Simulation summary

crystal, symmetry, method, r2SCAN electron mean free path at 300 K [nm]
PtSi2, Fm-3m, "phonons alone in r2SCAN, at 300 K", 9.1
Zr7B10S2, P-3m1, "phonons alone in r2SCAN, at 300 K", 29.3
ZrN, P6_3/mmc, "phonons alone in r2SCAN, at 300 K", 8.2
TbNi4P2, P42/mnm, "phonons alone in r2SCAN, at 300 K", 3.7
AlB2-type HfB2, -, "phonons alone in r2SCAN, at 300 K", 45.6
Pr4Zn3Si5, P-6m2, "phonons alone in r2SCAN, at 300 K", 7.2
Ti6Os5Hg, P4/mmm, "phonons alone in r2SCAN, at 300 K", 19.4
LaNiGa2, Cmcm, "phonons alone in r2SCAN, at 300 K", 6.1